DFT results

Formula & Space group & Theory & Remark & Shear modulus (Hill average) [GPa] & Young's modulus (Hill average) [GPa] & Poisson's ratio (Hill average) & Longitudinal speed of sound in a polycrystal [km/s] & Transverse speed of sound in a polycrystal [km/s] & Elastic Debye temperature [K] \\
\hline
Co$_2$AgCu & No. 8 & SevenNet-0 (machine-learned potential) & doubtful: it relaxed to a cell whose proportions differ from the given one's by over 8% & 29.71 & 82.91 & 0.396 & 4.331 & 1.800 & 257.2 \\